DFT results

Calculations on a zinc dopant on a gallium site (Zn_Ga) (site 1 of 4) in a sheet of Ga4In2SeS5 (1 in 12) with GGA-PBEsol yield a net spin magnetisation per cell of 1 μ_B and a maximum site-projected spin moment of 0.299 μ_B. With GGA-PBEsol, we obtain for As substituting for O (site 2 of 3) in TiSi3O8 [Immm] (1 in 24) a net spin magnetisation per cell of 1 μ_B and a maximum site-projected spin moment of 0.282 μ_B. With GGA-PBE, we obtain for a neutral silicon monovacancy (V_Si) (site 1 of 2) in tetragonal ordered Hf0.5Zr0.5SiO4 [I-4, tetragonal] (24-atom cell) a net spin magnetisation per cell of 4 μ_B. With LDA, we obtain for substitutional zinc (Zn_P) in a sheet of phosphorus (P) (1 in 32) a net spin magnetisation per cell of 1 μ_B and a maximum site-projected spin moment of 0.177 μ_B.